C2H4 adsorbed on Ir(111) precovered with 3.9 CO per nm², 1.03 nm² cell / rev-vdW-DF2 / shortest bond from adsorbate C to surface Ir 2.16 Å / C-H bond length within the adsorbate 1.10 Å / C-C bond length within the adsorbate 1.49 Å